Calculated properties

formula & symmetry & case & theory & remark & result \\
\hline
rhombohedral HfNbW2C3(11-20) surface & #160 & 4.7 Å thick film & PET-OMat-S (machine-learned potential) & - & surface energy per unit area 2.77 J m-2 \\
trigonal ordered PtSe0.25S1.75 & #156 & free-standing 2D crystal, layer number N = 1 & HSE03 & doubtful & EA 4.49 eV \\
cubic LuN(110) surface & #225 & 10.1 Å thick film & HSE06+D3(BJ) & - & EA 2.11 eV \\
hexagonal CaMgSi(11-20) surface & #187 & 9.1 Å thick film & DFT-PBEsol & - & density of states within about 0.2 eV of the Fermi energy 0.611 states/eV per atom \\